Simulation summary

* gaseous WF4Cl2: PBE0-D3(BJ) central-atom-to-ligand W-F distance 1.836 Å, central-atom-to-ligand W-Cl distance 2.269 Å, IAO charge on the central W 2.10 e, central-atom W charge from Bader charge analysis 3.26 e
* post-reactive complex for WF₆ + Si(OSiH₃)₃ → WF₅ + SiF(OSiH₃)₃ (gas phase), doublet; second reactant: a molecular model of an E′ centre, which is a threefold Si with an unpaired electron; surface modeled: silica: ωB97X-V r_W–F (bond cleaved in the reaction) 4.64 Å, bond order (Mayer) of the W–F bond broken on going from reactants to products 0.00, r(Si–F) for the bond made in the reaction 1.58 Å, Mayer bond order of the new Si–F bond made by the reaction 1.21
* gas-phase reaction WF6 + cyclo[CH2SiH2CH2SiH2] → W(CH2SiH2CH2SiH2F)F5, second reactant: a molecular model of a carbosilane ring of two Si; surface modeled: a low-k organosilicate: ωB97X-D3(BJ) length of the first reactant's tungsten–fluorine bond undergoing reaction 1.84 Å, MBO(W–F) for the reacting bond in the first reactant 1.09, Hirshfeld stockholder charge of the first reactant's tungsten atom 0.99 e, R_Si–C (reacting bond in reactant 2) 1.89 Å, Si–C Mayer bond order in the second reactant (reacting bond) 1.03, net atomic charge of the reacting Si in reactant 2 by Hirshfeld partitioning 0.34 e
* product complex in the WF₅ + SiCl₃F abstraction channel of the gas-phase WF₆ + SiCl₃ reaction, doublet: ωB97X-D3(BJ) r_W–F (bond cleaved in the reaction) 2.31 Å, bond order (Mayer) of the W–F bond broken on going from reactants to products 0.18, r(Si–F) for the bond made in the reaction 1.63 Å, Mayer bond order of the new Si–F bond made by the reaction 0.92
* gaseous WF: PBE0-D3(BJ) central-atom-to-ligand W-F distance 1.885 Å, IAO charge on the central W 0.56 e, central-atom W charge from Bader charge analysis 0.69 e
* gaseous WF5(NCO), name: pentafluoro(isocyanato)tungsten: ωB97X-D3(BJ) r(W-F) (center to ligand) 1.841 Å, distance between the tungsten and nitrogen atoms 1.923 Å, smallest F–W–F bond angle 89 deg, max. bond angle F-W-F 178 deg, smallest ∠(F–W–N) 91 deg, largest F–W–N bond angle 180 deg
* TS of the protolysis WOF₄(g) + N₂H₄(g) → WO(NH₂NH)F₃(g) + HF(g), singlet path: ωB97X-D3(BJ) breaking W–F bond length 2.30 Å, Mayer bond order (MBO) of the W–F bond being broken 0.30, breaking H–N bond length 1.33 Å, Mayer bond order (MBO) of the H–N bond being broken 0.37, W···N separation in the nascent bond 2.11 Å, Mayer bond order of the incipient W···N bond 1.25
* the gas-phase ligand exchange WOF4 + AlCl3 → WOClF3 + AlCl2F: ωB97X-D3(BJ) length of the first reactant's tungsten–fluorine bond undergoing reaction 1.85 Å, MBO(W–F) for the reacting bond in the first reactant 1.02, Hirshfeld stockholder charge of the first reactant's tungsten atom 1.01 e, R_Al–Cl (reacting bond in reactant 2) 2.07 Å, Al–Cl Mayer bond order in the second reactant (reacting bond) 1.27, Hirshfeld charge of the aluminum atom in the second reactant 0.54 e
* the gas-phase reaction WF6 + cyclo[OSiH2OSiH2] → W(OSiH2OSiH2F)F5, second reactant: a molecular model of a siloxane ring of two Si; surface modeled: silica: ωB97X-D3(BJ) length of the first reactant's tungsten–fluorine bond undergoing reaction 1.84 Å, MBO(W–F) for the reacting bond in the first reactant 1.09, Hirshfeld stockholder charge of the first reactant's tungsten atom 0.99 e, R_Si–O (reacting bond in reactant 2) 1.68 Å, Si–O Mayer bond order in the second reactant (reacting bond) 1.06, net atomic charge of the reacting Si in reactant 2 by Hirshfeld partitioning 0.5 e
* gaseous WOF4: PBE0-D3(BJ) W-F coordination bond length, from central W to ligand F 1.843 Å, W-O coordination bond length, from central W to ligand O 1.666 Å, intrinsic atomic orbital (IAO) charge on the central W 2.30 e, central-atom W net charge from Bader charge analysis 3.28 e
* encounter complex for gas-phase formation of W(N(CH₃)₂)F₅ and SiH₃F from WF₆ and SiH₃N(CH₃)₂ by ligand exchange, singlet: ωB97X-D3(BJ) r_W–F (bond cleaved in the reaction) 1.90 Å, bond order (Mayer) of the W–F bond broken on going from reactants to products 0.89, r_Si–N (bond cleaved in the reaction) 1.82 Å, bond order (Mayer) of the Si–N bond broken on going from reactants to products 0.84, r(W–N) for the bond made in the reaction 2.35 Å, Mayer bond order of the new W–N bond made by the reaction 0.48
* pre-reactive complex in the gas-phase reaction of WF₆ with (CH₃)₃CNH₂ forming W((CH₃)₃CNH)F₅ and HF, singlet: ωB97X-D3(BJ) r_W–F (bond cleaved in the reaction) 1.88 Å, bond order (Mayer) of the W–F bond broken on going from reactants to products 0.98, r_H–N (bond cleaved in the reaction) 1.02 Å, bond order (Mayer) of the H–N bond broken on going from reactants to products 0.95, r(W–N) for the bond made in the reaction 2.29 Å, Mayer bond order of the new W–N bond made by the reaction 0.52